Q: What does SevenNet-0 (machine-learned potential) give for Cs2BaIrO4 (I-4m2) (remark: not the ground state)?
A: The formation energy is -1.47 eV per atom.

Q: What does SevenNet-l3i5 (machine-learned potential) give for yttrium indium aluminum nitride (YIn5AlN7) (R3m)?
A: The formation energy is -0.15 eV per atom.

Q: What does r2SCAN give for intermetallic Mg3Cu4Al (I4/mmm)?
A: The formation energy is -0.13 eV per atom.

Task: estimate the LDA result for silver thioaluminate (Ama2).
Answer: formation energy -0.75 eV per atom

Task: estimate the vdW-DF3-opt1 result for cesium rubidium palladium hydride (Cs3RbPd2H4) (Amm2).
Answer: formation energy -0.31 eV per atom

Task: estimate the rVV10 result for copper zirconium telluride (Cu2ZrTe3) (P21/m).
Answer: formation energy -0.44 eV per atom

Q: What does PBEsol give for PbCd3Se2S2 (P1) (P1 ordering, 50% unlike pairs)?
A: The formation energy is -0.51 eV per atom.

Task: estimate the SevenNet-0 (machine-learned potential) result for Cs2MnFeC6N6 (Fm-3m).
Answer: formation energy -0.25 eV per atom

Task: estimate the HSE06 result for intermetallic Li2Ga3AlIn2 (Immm).
Answer: formation energy -0.10 eV per atom

Q: What does PBEsol give for Sr2SnSb2 (Cmc21)?
A: The formation energy is -0.75 eV per atom.

Task: estimate the LAK result for Sn2PbSi5 (Cmm2) (remark: doubtful: it includes the strain energy of another functional's geometry).
Answer: formation energy 0.29 eV per atom

Task: estimate the r2SCAN+SOC result for YAl5As5Se (P1) (remark: doubtful: it includes the strain energy of another functional's geometry).
Answer: formation energy -0.56 eV per atom